Simulation summary

1. chromium phosphorus tetrasulfide (C2/m, No. 12): r²SCAN+rVV10 P–S nearest-neighbor distance 2.21 Å, Cr–S nearest-neighbor distance 2.36 Å
2. S4TaTc (Pm, No. 6): r²SCAN+rVV10 Tc–S nearest-neighbor distance 2.39 Å, Ta–S nearest-neighbor distance 2.42 Å
3. trizinc diarsenate (P21/c, No. 14): DFT-r2SCAN As–O nearest-neighbor distance 1.68 Å, Zn–O nearest-neighbor distance 1.95 Å
4. TiSnO4 (Cmmm): DFT-r2SCAN Ti–O nearest-neighbor distance 1.96 Å, Sn–O nearest-neighbor distance 2.04 Å
5. MnSbTe4 (C2/m): r²SCAN+rVV10 Mn–Te nearest-neighbor distance 2.76 Å, Sb–Te nearest-neighbor distance 2.99 Å
6. Ag2S3Si (P21/c, No. 14): DFT-r2SCAN Si–S nearest-neighbor distance 2.09 Å, Ag–S nearest-neighbor distance 2.52 Å
7. langasite-type Fe3O14Si2Sr3Ta: r²SCAN+U Si–O nearest-neighbor distance 1.60 Å, Fe–O nearest-neighbor distance 1.87 Å, Ta–O nearest-neighbor distance 1.98 Å, Sr–O nearest-neighbor distance 2.50 Å
8. Na2PtBr6 (R-3): r²SCAN+rVV10 Pt–Br nearest-neighbor distance 2.49 Å, Na–Br nearest-neighbor distance 2.93 Å
9. beta-Al2Ca3N4: DFT-r2SCAN Al–N nearest-neighbor distance 1.89 Å, Ca–N nearest-neighbor distance 2.43 Å
10. BrCa2I3 (P-3m1, No. 164): r²SCAN+rVV10 Ca–Br nearest-neighbor distance 2.93 Å, Ca–I nearest-neighbor distance 3.12 Å
11. Rb2Mo2O5(C2O4)2·2H2O (P21/c, No. 14): r²SCAN+U+rVV10 H–O nearest-neighbor distance 0.98 Å, C–O nearest-neighbor distance 1.22 Å, Mo–O nearest-neighbor distance 1.70 Å, Rb–O nearest-neighbor distance 2.79 Å
12. LiHg2PS4 (Pmn21): DFT-r2SCAN P–S nearest-neighbor distance 2.00 Å, Hg–S nearest-neighbor distance 2.56 Å, Li–S nearest-neighbor distance 2.70 Å
13. Hf7O16Zr (P1, No. 1): DFT-r2SCAN Hf–O nearest-neighbor distance 2.03 Å, Zr–O nearest-neighbor distance 2.04 Å
14. Ba20Ga5Ir7O44 (Pm, No. 6): DFT-r2SCAN Ga–O nearest-neighbor distance 1.80 Å, Ir–O nearest-neighbor distance 1.89 Å, Ba–O nearest-neighbor distance 2.48 Å
15. Nb2CTeSe (P3m1): r²SCAN+rVV10 Nb–C nearest-neighbor distance 2.24 Å, Nb–Se nearest-neighbor distance 2.62 Å, Nb–Te nearest-neighbor distance 2.84 Å
16. Br4HgPd (P21/c, No. 14): r²SCAN+rVV10 Pd–Br nearest-neighbor distance 2.44 Å, Hg–Br nearest-neighbor distance 2.71 Å
17. AsNiO2 (P2/c, No. 13): DFT-r2SCAN As–O nearest-neighbor distance 1.85 Å, Ni–O nearest-neighbor distance 2.04 Å
18. ZrS2Cl2 (C2/m): r²SCAN+rVV10 minimum S–S interatomic distance 2.06 Å, Zr–Cl nearest-neighbor distance 2.55 Å
19. CCrTi (P-62m, No. 189): DFT-r2SCAN Cr–C nearest-neighbor distance 2.11 Å, Ti–C nearest-neighbor distance 2.34 Å
20. AlGaSe3 (Cmc21, No. 36): r²SCAN+rVV10 Ga–Se nearest-neighbor distance 2.35 Å, Al–Se nearest-neighbor distance 2.51 Å
21. YAu2GaAl (P4/nmm): DFT-r2SCAN Au–Ga nearest-neighbor distance 2.47 Å, Au–Al nearest-neighbor distance 2.56 Å, Y–Ga nearest-neighbor distance 3.24 Å
22. tetragonal La-4310: DFT-r2SCAN Ni–O nearest-neighbor distance 1.90 Å, La–O nearest-neighbor distance 2.39 Å
23. S2Se2SnZr (Pmn21, No. 31): r²SCAN+rVV10 Zr–S nearest-neighbor distance 2.56 Å, Sn–S nearest-neighbor distance 2.64 Å, Sn–Se nearest-neighbor distance 2.67 Å
24. Co8CuHf3 (R3m, No. 160): DFT-r2SCAN minimum Co–Co interatomic distance 2.39 Å, Hf–Co nearest-neighbor distance 2.69 Å, Co–Cu nearest-neighbor distance 2.71 Å
25. lanthanum(III) tungstate (C2/c, No. 15): DFT-r2SCAN W–O nearest-neighbor distance 1.75 Å, La–O nearest-neighbor distance 2.43 Å
26. Cu4FeGe2S7 (C2, No. 5): DFT-r2SCAN Ge–S nearest-neighbor distance 2.22 Å, Cu–S nearest-neighbor distance 2.27 Å, Fe–S nearest-neighbor distance 2.31 Å
27. Cu4S3Tl (P4/mmm, No. 123): DFT-r2SCAN Cu–S nearest-neighbor distance 2.29 Å, Tl–S nearest-neighbor distance 3.37 Å
28. β-HfNBr (R-3m): r²SCAN+rVV10 Hf–N nearest-neighbor distance 2.12 Å, Hf–Br nearest-neighbor distance 2.87 Å
29. MgV2O5 (Cmcm): r²SCAN+U V–O nearest-neighbor distance 1.62 Å, Mg–O nearest-neighbor distance 2.03 Å
30. CdI (P-3m1, No. 164): r²SCAN+rVV10 minimum Cd–Cd interatomic distance 2.66 Å, Cd–I nearest-neighbor distance 2.96 Å
31. L12-ordered CoPt3: DFT-r2SCAN Co–Pt nearest-neighbor distance 2.74 Å
32. B6Ba2O12Zn (P-1, No. 2): DFT-r2SCAN B–O nearest-neighbor distance 1.32 Å, Zn–O nearest-neighbor distance 1.88 Å, Ba–O nearest-neighbor distance 2.67 Å